HSE06 on r2SCAN+rVV10 geometries gives an unsupported 6-cation-layer ZrO2 (100) slab cleaved from the antipolar Pbca phase (indexing cell 10.1 Å × 5.3 Å × 5.1 Å, H2O uptake of 3 per 27 Å² per side) (remark: not checked against measurements; some molecules are loosely bound and turn easily; sensitive to the arrangement of H) an absolute difference in E_vac between the top and bottom surfaces of 0.01 eV and a change in ionization potential relative to the bare film (from the bulk VBM, averaged over both surfaces) of -1.23 eV.
r2SCAN on r2SCAN+rVV10 geometries predicts that an m-HfO2 (011) slab in vacuum (P21/c, 8 cation layers) (NH groups replacing surface oxygen one for one, 3 per 37 Å² on each face) (remark: not checked against measurements; sensitive to the arrangement of H) has an absolute difference in E_vac between the top and bottom surfaces of 0.01 eV.
r2SCAN on r2SCAN+rVV10 geometries gives an m-Hf0.5Zr0.5O2 (111) slab in vacuum (P21/c, 5 cation layers) (alternating planes of hafnium and zirconium, uptake of 3 HCl per 49 Å² cell on each face) (remark: not checked against measurements; sensitive to the arrangement of H) an absolute difference in E_vac between the top and bottom surfaces of 0.86 eV.